crystal; system; theory; remark; stable charge with the Fermi level at the VBM of Si0.75Ge0.25 [e]; stable charge with the Fermi level at the CBM of Si0.75Ge0.25 [e]
near-interface Si vacancy in SiO2/Si0.75Ge0.25(001) with the Si0.75Ge0.25 strained to match Si; 0.9 Å into the Si0.75Ge0.25 from interface 1, at a site bonded to 2 O + 2 Si; HISS; "one site in one model; shallow levels aren't counted; the defect moves or rebonds away from this site; includes a wider rearrangement of the stack"; 0.00; -1